{"formula": "4H-carborundum", "case": "Ta at an interstitial site (Ta_{i}), lowest-energy structure taken separately for each charge", "xc": "HSE06", "remark": "it may have changed its form; not checked against measurements", "defect level E(+2/+1) − E_v, (001) biaxial strain of +2% [eV]": 1.380}